Calculated properties

tetragonal GaPt2Fe (space group I4/mmm, no. 139); GGA-PBEsol; μ_orb of the most magnetic element: 0.021 μ_B
monoclinic Ta2BaSe2S4 (space group Cm, no. 8), at 2 gigapascals; MS-B86bl; hole conductivity effective mass (directional harmonic mean): 0.465 mₑ
MgTa2S4 (space group Pnnm); PET-OMat-S (machine-learned potential); isotropic shear modulus μ (Hill approximation): 55.12 GPa; Hill Young's modulus EH: 138.1 GPa; isotropic Poisson ratio (VRH): 0.253; polycrystalline P-wave velocity: 4.974 km/s; aggregate shear-wave velocity VS: 2.861 km/s; elastic-constant Debye temperature TD: 360.1 K
rhombohedral Ti2SnSrO6 (space group R3, no. 146), using the SrSnHf2O6 cell parameters; HSE; me*: 3.53 mₑ
orthorhombic B5Al3PSb7 (space group Pmm2, no. 25); HSE (remark: doubtful); computed bandgap: 0.36 eV
orthorhombic Si2CN4 (space group Aea2, no. 41); HSE; me*: 0.93 mₑ
cubic Ga6Cs (space group Pm-3m, no. 221); vdW-DF2; N(E) within ~0.2 eV of EF: 0.506 states/eV per atom
hexagonal HfPo (space group P63/mmc, no. 194); RPA@r2SCAN; formation energy per atom: -0.26 eV/atom